Calculated properties

tetragonal AlZr2NbO8 in I-4 (-2% strain applied along the [001] axis) was studied in DFT (PBEsol), where its computed E_gap equals 2.88 eV.

Within PBE+D3(BJ), trigonal AgGaSSe in P3m1 is found to have an a-axis lattice constant of 3.848 Å, a c-axis lattice parameter of 15.11 Å, a crystal density of 4.947 g/cc and an average distance from each atom to its closest neighbor of 2.429 Å.

Within rev-vdW-DF2, rhombohedral HfSnSe4 in R-3m (at 6 GPa) is found to have a cell volume per atom of 21.7 Å3/atom.

monoclinic Ga5As4Sb in Cm was studied in MACE-MPA-0 (machine-learned potential) (remark: without LO-TO splitting), where its maximum zone-center phonon frequency (no LO-TO splitting) equals 243 cm^-1.